Simulation summary

The band of the O-H stretch of hydrogen-bonded OH bonded to Si (one mode per cell) at the reacting site after the step Hf-O-H* + Zr(NMe2)4 → Hf-O-Zr(NMe2)3* + HNMe2 (earlier: HfCl4 binds at O-H and loses Cl as HCl, then H2O replaces the grafted group's Cl with OH, releasing HCl (three times)) on α-cristobalite SiO2(101) with a single-silanol density of 4.9 nm⁻² (1.6 nm² per periodic cell) was studied in r2SCAN+rVV10 (remark: the product may have lower forms), where its mean length of the stretching bonds equals 1.062 Å, its Cartesian force constant between the bond's two atoms (along the bond) equals 16.1 eV/Å² and its hydrogen-bond length from H to N equals 1.56 Å.